Simulation summary

Calculations on BaPbHfZrO₆ (space group No. 47) with MACE-MPA-0+D3(BJ) (machine-learned potential) (remark: doubtful: the cell and its end members may not have kept one structure) yield an energy of mixing from BaPbHf2O6 and BaPbZr2O6 in the P4/mmm structure of 0.705 meV/atom.